With DD-r2SCAN, we obtain for Ag on In's site in zinc-blende InP (F-43m) (in its lowest form at each charge) a relaxation volume (charge 0) of -5.3 Å³, a slope of the formation energy with tensile biaxial strain in the (001) plane (charge 0) of 21 meV/%, a slope of the formation energy with tensile strain under uniaxial stress along [110] (charge 0, minimum over orientations) of 0 meV/% and a slope of the formation energy with tensile strain under uniaxial stress along [110] (charge 0, maximum over orientations) of 21 meV/%.

With HSE, we obtain for the Al-Ti pair ($\mathrm{Al_{Zr}}$–$\mathrm{Ti_{Hf}}$) in ordered Hf$_{0.5}$Zr$_{0.5}$O$_2$ (Pc) (alloy with ordered site occupancies, energetically preferred defect structure taken separately for each charge) (remark: not checked against measurements) a relaxation volume (charge -1, Fermi level at the valence band top) of -4.4 Å³, a relaxation volume (charge -1, Fermi level at the conduction band bottom) of -6.1 Å³, a slope of the formation energy with tensile biaxial strain in the (001) plane (charge -1, Fermi level at the valence band top) of 85 meV/% and a slope of the formation energy with tensile strain under uniaxial stress along [100] (charge -1, Fermi level at the valence band top) of -34 meV/%.

Calculations on the N-Sn pair ($\mathrm{N_{Ge}}$–$\mathrm{Sn_{Ge}}$) in germanium-I (ground-state structure at each charge state q) with HSE yield a relaxation volume (charge -1, Fermi level at the valence band top) of -10.0 Å³, a relaxation volume (charge -1, Fermi level at the conduction band bottom) of -18.2 Å³, a slope of the formation energy with tensile biaxial strain in the (001) plane (charge -1, Fermi level at the valence band top, minimum over orientations) of 29 meV/%, a slope of the formation energy with tensile biaxial strain in the (001) plane (charge -1, Fermi level at the valence band top, maximum over orientations) of 119 meV/%, a slope of the formation energy with tensile strain under uniaxial stress along [110] (charge -1, Fermi level at the valence band top, minimum over orientations) of -52 meV/% and a slope of the formation energy with tensile strain under uniaxial stress along [110] (charge -1, Fermi level at the valence band top, maximum over orientations) of 98 meV/%.

Calculations on C on Si's site next to a vacancy of Si in α-quartz SiO2 (P3221) (in its lowest form at each charge) with DD-r2SCAN (remark: depends on the cell's size; not checked against measurements) yield a relaxation volume (charge 0) of -32.3 Å³, a slope of the formation energy with tensile biaxial strain in the (001) plane (charge 0) of -2 meV/%, a slope of the formation energy with tensile strain under uniaxial stress along [100] (charge 0, minimum over orientations) of -80 meV/% and a slope of the formation energy with tensile strain under uniaxial stress along [100] (charge 0, maximum over orientations) of 133 meV/%.

With DD-r2SCAN, we obtain for the Be-Zn pair ($\mathrm{Be_{Al}}$–$\mathrm{Zn_{Al}}$) in 2H-aluminum nitride (ground-state structure at each charge state q) (remark: not checked against measurements) a relaxation volume (charge -1, Fermi level at the valence band top) of 0.2 Å³, a relaxation volume (charge -1, Fermi level at the conduction band bottom) of -6.8 Å³, a slope of the formation energy with tensile biaxial strain in the (001) plane (charge -1, Fermi level at the valence band top) of -140 meV/%, a slope of the formation energy with tensile strain under uniaxial stress along [100] (charge -1, Fermi level at the valence band top, minimum over orientations) of -51 meV/% and a slope of the formation energy with tensile strain under uniaxial stress along [100] (charge -1, Fermi level at the valence band top, maximum over orientations) of -47 meV/%.

Calculations on Sc on Mg's site next to Ti on Mg's site in MgO (Fm-3m) (in its lowest form at each charge) with HSE (remark: the pair may not be bound; not checked against measurements) yield a relaxation volume (charge +2, Fermi level at the valence band top) of 7.9 Å³ and a relaxation volume (charge +2, Fermi level at the conduction band bottom) of 28.5 Å³.

Calculations on interstitial Ar in TiAl (P4/mmm) (most stable site, Ar next to 1 Al and 4 Ti, host Al displaced off the lattice sites) with r²SCAN (remark: run without spin, though r2SCAN would give the crystal moments; rough, from a coarse k-mesh) yield a relaxation volume of 24.8 Å³.

Calculations on the Mn-Si pair ($\mathrm{Mn_{Ga}}$–$\mathrm{Si_{Ga}}$) in wurtzite gallium nitride (ground-state structure at each charge state q) with HSE (remark: not checked against measurements) yield a relaxation volume (charge +1, Fermi level at the valence band top) of -3.7 Å³, a relaxation volume (charge +1, Fermi level at the conduction band bottom) of 2.4 Å³, a slope of the formation energy with tensile biaxial strain in the (001) plane (charge +1, Fermi level at the valence band top) of 21 meV/%, a slope of the formation energy with tensile strain under uniaxial stress along [100] (charge +1, Fermi level at the valence band top, minimum over orientations) of -17 meV/% and a slope of the formation energy with tensile strain under uniaxial stress along [100] (charge +1, Fermi level at the valence band top, maximum over orientations) of 19 meV/%.

Calculations on a F interstitial defect in diniobium nitride (P-31m) (ground-state configuration, F adjacent to 4 Nb and 3 N) with r²SCAN (remark: rough, from a coarse k-mesh) yield a relaxation volume of 8.3 Å³.

Calculations on the Ga-N pair ($\mathrm{Ga_{Zr}}$–$\mathrm{N_{O}}$) in monoclinic zirconia (P2$_1$/c) (ground-state structure at each charge state q) with DD-r2SCAN (remark: not checked against measurements) yield a relaxation volume (charge +2, Fermi level at the valence band top) of 1.2 Å³, a relaxation volume (charge +2, Fermi level at the conduction band bottom) of 1.8 Å³, a slope of the formation energy with tensile biaxial strain in the (001) plane (charge +2, Fermi level at the valence band top) of -75 meV/% and a slope of the formation energy with tensile strain under uniaxial stress along [100] (charge +2, Fermi level at the valence band top) of -37 meV/%.

Calculations on migration of the Pd vacancy in palladium silicide (P-62m) (host-atom diffusion) with r²SCAN yield a relaxation volume (in the lowest state) of -2.8 Å³ and a relaxation volume (at the transition state) of 3.3 Å³.

Calculations on a Fe interstitial defect in rutile tin dioxide (P4$_2$/mnm) (most stable configuration on the diffusion path) with GGA-PBEsol (remark: not checked against measurements) yield a relaxation volume (charge +3, Fermi level at the valence band top) of 10.4 Å³ and a relaxation volume (charge +3, Fermi level at the conduction band bottom) of 36.2 Å³.

Calculations on the La-Y pair ($\mathrm{La_{Hf}}$–$\mathrm{Y_{Hf}}$) in zircon-type hafnium silicate (ground-state structure at each charge state q) with DD-r2SCAN (remark: not checked against measurements) yield a relaxation volume (charge +1, Fermi level at the valence band top) of 28.1 Å³ and a relaxation volume (charge +1, Fermi level at the conduction band bottom) of 32.0 Å³.

Calculations on a P interstitial defect in zirconium disilicide (Cmcm) (secondary low-energy P kick-out site at Si, neighbours 3 Si + 4 Zr, off-site Si relaxation, 0.36 Å from the nearest ideal Si site) with r²SCAN (remark: rough, from a coarse k-mesh) yield a relaxation volume of 15.5 Å³.

With HSE, we obtain for As on Si's site next to S on Si's site in diamond cubic Si (Fd-3m) (in its lowest form at each charge) a relaxation volume (charge 0) of 2.1 Å³, a slope of the formation energy with tensile biaxial strain in the (001) plane (charge 0) of -16 meV/%, a slope of the formation energy with tensile strain under uniaxial stress along [110] (charge 0, minimum over orientations) of -49 meV/% and a slope of the formation energy with tensile strain under uniaxial stress along [110] (charge 0, maximum over orientations) of 34 meV/%.

With DD-r2SCAN, we obtain for the Be-O pair ($\mathrm{Be_{Si}}$–$\mathrm{O_{i}}$) in 4H-silicon carbide (ground-state structure at each charge state q) (remark: not checked against measurements) a relaxation volume (charge -1, Fermi level at the valence band top) of 8.4 Å³, a relaxation volume (charge -1, Fermi level at the conduction band bottom) of 7.9 Å³, a slope of the formation energy with tensile biaxial strain in the (001) plane (charge -1, Fermi level at the valence band top) of -184 meV/%, a slope of the formation energy with tensile strain under uniaxial stress along [100] (charge -1, Fermi level at the valence band top, minimum over orientations) of -110 meV/% and a slope of the formation energy with tensile strain under uniaxial stress along [100] (charge -1, Fermi level at the valence band top, maximum over orientations) of -1 meV/%.

With r²SCAN, we obtain for the Cl-Zr pair ($\mathrm{Cl_{O}}$–$\mathrm{Zr_{Al}}$) in α-alumina (R-3c) (ground-state structure at each charge state q) (remark: the spin is unsure; not checked against measurements) a relaxation volume (charge 0) of 24.6 Å³.

With r²SCAN, we obtain for an I interstitial defect in nickel monoaluminide (Pm-3m) (I replaces Al, displaced Al sits on a Ni site, displaced Ni goes off-lattice (lowest-energy site), 9 Ni/6 Al neighbours) (remark: rough, from a coarse k-mesh) a relaxation volume of 37.4 Å³.

Calculations on interstitial N next to a vacancy of Y in Al3Y (P63/mmc) (in a hole beside the vacant site) with r²SCAN yield a relaxation volume (288-site supercell) of -9.8 Å³, a distance from the defect atom to the nearest Al atom of 1.94 Å, a distance from the N defect atom to the center of the vacant site of 3.57 Å and a Bader charge of the N defect atom of -2.40 e.

Calculations on substitutional Rh in alpha-titanium (P6$_3$/mmc) with r²SCAN (remark: the same calculation in PBEsol missed its lab check) yield a relaxation volume of -6.0 Å³, a slope of the formation energy with tensile biaxial strain in the (001) plane of 36 meV/% and a slope of the formation energy with tensile strain under uniaxial stress along [100] of 11 meV/%.

With r²SCAN, we obtain for vanadium incorporated on the Ga sublattice in zincblende gallium arsenide (F-43m) (ground-state structure at each charge state q) a relaxation volume (charge 0) of 1.8 Å³, a slope of the formation energy with tensile biaxial strain in the (001) plane (charge 0) of -10 meV/% and a slope of the formation energy with tensile strain under uniaxial stress along [110] (charge 0) of -5 meV/%.

With r²SCAN, we obtain for a He interstitial defect in aluminum (Fm-3m) (most favorable position, He 6-fold coordinated by Al) (remark: rough, from a coarse k-mesh) a relaxation volume of 10.6 Å³.

With r²SCAN, we obtain for the Te vacancy in zincblende zinc telluride (ground-state structure at each charge state q) (remark: not checked against measurements) a relaxation volume (charge +2, Fermi level at the valence band top) of 30.5 Å³, a relaxation volume (charge +2, Fermi level at the conduction band bottom) of 62.8 Å³, a slope of the formation energy with tensile biaxial strain in the (001) plane (charge +2, Fermi level at the valence band top) of -87 meV/% and a slope of the formation energy with tensile strain under uniaxial stress along [110] (charge +2, Fermi level at the valence band top) of -43 meV/%.

Calculations on Cu incorporated on the Ta sublattice in rocksalt tantalum carbide with RPBE (remark: not checked against measurements) yield a relaxation volume of -0.2 Å³, a slope of the formation energy with tensile biaxial strain in the (001) plane of 8 meV/% and a slope of the formation energy with tensile strain under uniaxial stress along [100] of 3 meV/%.

With HSE, we obtain for Sn on Hf's site next to interstitial N in monoclinic HfO2 (P21/c) (in its lowest form at each charge) (remark: not checked against measurements) a relaxation volume (charge -1, Fermi level at the valence band top) of 3.3 Å³, a relaxation volume (charge -1, Fermi level at the conduction band bottom) of 3.3 Å³, a slope of the formation energy with tensile biaxial strain in the (001) plane (charge -1, Fermi level at the valence band top) of -151 meV/% and a slope of the formation energy with tensile strain under uniaxial stress along [100] (charge -1, Fermi level at the valence band top) of -37 meV/%.

With r²SCAN, we obtain for the Al-F pair ($\mathrm{Al_{Ge}}$–$\mathrm{F_{O}}$) in tetragonal germanium dioxide (ground-state structure at each charge state q) (remark: not checked against measurements) a relaxation volume (charge 0) of 0.6 Å³, a slope of the formation energy with tensile biaxial strain in the (001) plane (charge 0) of -27 meV/% and a slope of the formation energy with tensile strain under uniaxial stress along [100] (charge 0) of -7 meV/%.

Calculations on F bound to the N vacancy in Ta$_4$N$_3$ (tantalum nitride) (I4/mmm) (minimum-energy N position, F coordination: 5 Ta + 4 N) with r²SCAN (remark: rough, from a coarse k-mesh) yield a relaxation volume of 3.9 Å³.

With r²SCAN, we obtain for migration of the O interstitial in tantalum diboride (P6/mmm) (O surrounded by 2 B and 3 Ta at the rate-determining saddle point for three-dimensional diffusion) (remark: the real crystal is probably full of vacancies, unlike this ideal one; rough, from a coarse k-mesh) a relaxation volume of 10.8 Å³.

With HSE, we obtain for the Zr-vacancy pair ($\mathrm{Zr_{La}}$–$\mathrm{V_{O}}$) in A-type lanthanum oxide (ground-state structure at each charge state q) (remark: an unsure charge correction; not checked against measurements) a relaxation volume (charge +3, Fermi level at the valence band top) of -1.9 Å³ and a relaxation volume (charge +3, Fermi level at the conduction band bottom) of 0.7 Å³.

With r²SCAN, we obtain for migration of the C interstitial in Ta$_4$N$_5$ (tantalum nitride) (I4/m) (on the way C takes a site of N and pushes that atom out, at the highest saddle for diffusion along [001], C next to 1 N) (remark: rough, from a coarse k-mesh) a relaxation volume of 8.7 Å³.

With HSE, we obtain for the Na-vacancy pair ($\mathrm{Na_{Ca}}$–$\mathrm{V_{F}}$) in fluorite calcium fluoride (ground-state structure at each charge state q) (remark: not checked against measurements) a relaxation volume (charge +1, Fermi level at the valence band top) of 1.8 Å³ and a relaxation volume (charge +1, Fermi level at the conduction band bottom) of 14.0 Å³.

With r²SCAN, we obtain for migration of the B interstitial in niobium disilicide (P6$_2$22) (B surrounded by 1 Si and 1 Nb at the rate-determining saddle point for three-dimensional diffusion) (remark: rough, from a coarse k-mesh) a relaxation volume of 10.2 Å³.